Calculated properties

| Crystal | Symmetry | System | Method | Remark | Result |
|---|---|---|---|---|---|
| IrAsSe | P213 | - | HSE06 | - | median optical transition energy E_med 5.113 eV |
| AlCuSTe | I2₁2₁2₁ | N_S defect, 1 in 8 | SOGGA11 | doubtful: it includes the strain energy of another functional's geometry | ΔE_sub 1.44 eV |
| InAg₂Au₆(010) slab | C2/m | 6.3 Å film | r²SCAN | - | D(E) averaged from about 0.2 eV below to about 0.2 eV above E_F 0.329 states/eV per atom |
| YHBrI | P3̄m1 | isolated sheet, 1 layer | rVV10 | - | hole effective mass m_h* harmonically averaged over directions 1.125 m_0 |
| AgAuTi₄ | P4/mmm | - | WC | - | D(E) averaged from about 0.4 eV below to about 0.4 eV above E_F 0.791 states/eV per atom |
| Ge2Si | C2 | (001) surface, 12.1 Å film, hydrogen-capped | HSE06 | - | calculated E_gap 1.95 eV |
| CuAuPtTi | I4̄m2 | Cu_Ti× defect, 32-atom cell, from the pure elements | vdW-DF | doubtful: it includes the strain energy of another functional's geometry | E_form 0.73 eV |
| Ir₂Mo₅Nb | P4̄m2 | Ti_Mo defect (site 1 of 2), 1 in 20 | r²SCAN | - | unit cell dimension a 4.992 Å; unit-cell parameter c 5.011 Å; avg. dopant–NN distance (14 neighbors) 2.902 Å; atomic volume change ΔΩ/Ω_0 0.055 % |
| Cu₃SbSe₄ | I4̄2m | As_Sb defect, 1 in 4 | r²SCAN | - | ΔE_sub 0.36 eV |
| AgTaF6 | P42/mcm | Br substituting for F (site 1 of 2), 1 in 24 | r²SCAN | - | unit cell dimension a 5.114 Å; unit-cell parameter c 9.237 Å; avg. dopant–NN distance 2.531 Å; atomic volume change ΔΩ/Ω_0 3.278 % |
| fluorite-type PtSn2 | Fm-3m | (311) surface, 3.9 Å film | r²SCAN | - | surface energy γ 0.88 J/m2 |
| K₃BP₂(110) slab | C2/c | 18.5 Å film | HSE06 | - | calculated direct band gap 2.140 eV |
| GaRh₂CaGe | I4mm | Cd_Ga defect, 1 in 5 | PBEsol | - | D(E) averaged from about 0.4 eV below to about 0.4 eV above E_F 0.419 states/eV per atom |
| La₂Mg(001) slab | Cmcm | 5.7 Å film | vdW-DF | - | calculated E_gap 0.00 eV |
| Al₄RbK₃As₄O₂ | P1 | - | HSE06 | doubtful | electron effective mass m* 0.24 m_0 |
| CsClF6 | R-3 | - | LDA | - | atomic volume 15.1 Å³ per atom |